Simulation summary

Task: estimate the r2SCAN meta-GGA result for the (010) face of Sr<sub>2</sub>YSbO<sub>6</sub> in P2<sub>1</sub>/c, no. 14 (8.8 Å thin film).
Answer: surface energy 1.36 J/m²

Q: What does r2SCAN meta-GGA give for the (100) face of Ga<sub>2</sub>STe<sub>2</sub> in Imm2, no. 44 (10.3 Å thin film)?
A: The surface energy is 0.35 J/m².